First-principles data

MgNi6In5 (Immm)
functional: DFT (r2SCAN)
permittivity at 633 nm (ε1): 0.89

ZnIr₅Mg₂B₂ (P4/mbm)
functional: DFT (r2SCAN)
permittivity at 633 nm (ε1): -1.0

Ni₂₀Zr₃B₆ (Fm3̄m)
functional: DFT (r2SCAN)
permittivity at 633 nm (ε1): 0.31

Al₂Fe₃Si (P3̄m1)
functional: DFT (r2SCAN)
permittivity at 633 nm (ε1): 0.03